According to r2SCAN ΔSCF on r2SCAN+rVV10 geometries, a C atom (bonded to O and Mo; one of 4 alike) of intact adsorbed Mo(CO)6 on bare Cu(100) surface (coverage 0.99 per nm²) (remark: its lab check passed, but had no case like this; at best metastable, as a reacted form is lower) has a C 1s core-level binding energy relative to EF (calibrated against one experimental peak) of 286.17 eV.
At the r2SCAN ΔSCF on r2SCAN+rVV10 geometries level, a C atom (bonded to 2 H and 2 C; C-C 1.52 to 1.53 Å) of intact adsorbed BuPO3H2 on bare Mo(110) (coverage 0.65 per nm²) (remark: its lab check passed, but had no case like this) shows a C 1s core-level binding energy relative to EF (calibrated against one experimental peak) of 284.95 eV.
At the PBEsol ΔSCF on r2SCAN+rVV10 geometries level, a C atom (bonded to 3 H and Al; one of 2 alike) of intact adsorbed AlMe2Cl on fluorinated (-111) facet of m-HfO2 (θ_F = 18.3 nm⁻²) (coverage 0.76 per nm²) (remark: its lab check passed, but had no case like this; the surface is metastable, as it has a lower form; a bond of the surface opens) shows a C 1s core ionization energy (relative to the vacuum level of the surface with no adsorbate, calibrated using one experimental peak) of 288.92 eV.
According to PBEsol ΔSCF on r2SCAN+rVV10 geometries, a C atom (in C6H18N3Zr; bonded to 3 H and N; one of 6 alike) of the adsorbed product of the step O-H* + Zr(NMe2)4 → O-Zr(NMe2)3* + HNMe2 on α-Al2O3(0001) with mixed termination after chlorination, 5.1 terminal Cl and 5.1 bridging OH per square nanometre (coverage 0.73 per nm²) (remark: its lab check passed, but had no case like this; the product may have lower forms) has a C 1s core ionization energy (relative to the vacuum level of the surface with no adsorbate, calibrated using one experimental peak) of 292.29 eV.
According to PBEsol ΔSCF on r2SCAN+rVV10 geometries, a C atom (in C5H8O2; bonded to H and 2 C) of reacted acetylacetone (enol) (turned into C6H11O2 (with CH3 from the slab, on Si)) on OSiMe3- and OH-terminated amorphous SiO2 (2.1 and 2.1 per nm², respectively) (coverage 0.69 per nm²) (remark: its lab check passed, but had no case like this; one small patch, and a learned potential made the glass; the surface is metastable, as it has a lower form; other products may be lower) has a C 1s core ionization energy (relative to the vacuum level of the surface with no adsorbate, calibrated using one experimental peak) of 288.79 eV.
At the PBEsol ΔSCF on r2SCAN+rVV10 geometries level, a C atom (bonded to H and 2 C, and to Rh of the surface; one of 4 alike) of intact adsorbed RuCp2 on bare Rh(111) (coverage 1.01 per nm²) (remark: its lab check passed, but had no case like this; partly dissociated, with a bond stretched by over 18%; at best metastable, as a reacted form is lower) shows a C 1s core-level binding energy relative to EF (calibrated against one experimental peak) of 283.83 eV.
At the r2SCAN ΔSCF on r2SCAN+rVV10 geometries level, a C atom (bonded to 2 H, C and S) of intact adsorbed BuSH on pristine (-111) facet of m-ZrO2 (coverage 0.75 per nm²) (remark: its lab check passed, but had no case like this; at best metastable, as a reacted form is lower) shows a C 1s core ionization energy (relative to the vacuum level of the surface with no adsorbate, calibrated using one experimental peak) of 290.70 eV.
According to r2SCAN ΔSCF on r2SCAN+rVV10 geometries, a C atom (in C2H5; bonded to 3 H and C; one of 2 alike) of reacted GaEt3 (split into C2H5Ga (on N) and 2 × C2H5 (on Si)) on bare (0001) β-Si3N4 (coverage 0.67 per nm²) (remark: its lab check passed, but had no case like this; the surface is metastable, as it has a lower form; other products may be lower) has a C 1s core ionization energy (relative to the vacuum level of the surface with no adsorbate, calibrated using one experimental peak) of 290.13 eV.